Simulation summary

crystal & symmetry & theory & formation energy referenced to the Pmm2 phases of In$_{4}$NP$_{2}$As and Ga$_{4}$NP$_{2}$As [meV per atom] \\
\hline
InGa3NP2As & Pmm2 & HSE06 & -27.77 \\